Simulation summary

formula & space group & functional & remark & Debye temperature (elastic) [K] \\
\hline
MnP-type PdSi & Pnma & r²SCAN & - & 413.6 \\
Ta2Mo4RuIr & Pmmm & r²SCAN & - & 385.3 \\
V3Rh5 & Amm2 & r²SCAN & - & 464.3 \\
YInN2 & Pmmm & SevenNet-l3i5 (machine-learned potential) & - & 470.4 \\
NbRh5 & Cmmm & GGA-PBEsol & - & 497.2 \\
CaMg2Cu2 & P-1 & r²SCAN & - & 311.1 \\
Mg3PdAu5Zn3 & Imm2 & SevenNet-0 (machine-learned potential) & doubtful: it relaxed to a cell whose proportions differ from the given one's by over 8% & 102.7 \\
Si3Te4 & C2/m & SevenNet-l3i5 (machine-learned potential) & - & 190.6 \\
Zr2AlN & C2/m & r²SCAN & - & 506.6 \\
YScFe2CGe2 & Cm & r²SCAN & - & 457.8 \\
SrCaPt6Ga4 & P6/mmm & HSE & - & 313.4 \\
ScAlN2 & P-4m2 & GGA-PBEsol & - & 602.0 \\
MgTi5N6 & C2/m & GGA-PBEsol & - & 972.7 \\
V6CrRu5 & Immm & GGA-PBEsol & - & 490.6 \\
CsKAg2F6 & I422 & SevenNet-l3i5 (machine-learned potential) & doubtful & 237.2 \\
Fe3Pt5Co2 & P2/m & MACE-MPA-0 (machine-learned potential) & - & 349.7 \\
NaLi2WO3F3 & R3 & PET-MAD-S 1.6 (machine-learned potential) & - & 391.8 \\
BaGeTe3 & P-1 & PET-OMAD-S (machine-learned potential) & - & 107.8 \\
RbK2I3 & P-3m1 & GGA-PBEsol & - & 123.0 \\
InGa3As2Sb2 & Cm & r²SCAN & - & 271.1 \\
CdNb2O6 & C2/m & r²SCAN & - & 422.7 \\
Y6PbGe3Si4 & P1 & PET-OMAD-S (machine-learned potential) & - & 306.6 \\
In6P2As3Sb & Pmm2 & GGA-PBEsol & - & 244.7 \\
MgIn2S2Te2 & C2 & PBE0-1/3 & - & 197.1 \\